First-principles data

2H-niobium(IV) telluride (space group P63/mmc, No. 194), two-dimensional structure, 3 ML; rVV10; electronic density of states near the Fermi level (within about 0.2 eV): 1.043 states/eV per atom
PtRu6Ta5 (space group Immm, No. 71), (0 1 0) surface, film thickness 10.2 Å; r²SCAN; electronic density of states near the Fermi level (within about 0.2 eV): 0.538 states/eV per atom
CrNb (space group Pm-3m, No. 221), (1 1 0) surface, film thickness 4.3 Å; LDA; electronic density of states near the Fermi level (within about 0.2 eV): 1.502 states/eV per atom; spin polarization near the Fermi level: -1.76 %; highest spin moment of any atom: 1.581 Bohr magnetons
Ir7Rh2 (space group P-31m), (11-20) surface, 7.0 Å film; r²SCAN (remark: doubtful); electronic density of states near the Fermi level (within about 0.2 eV): 1.280 states/eV per atom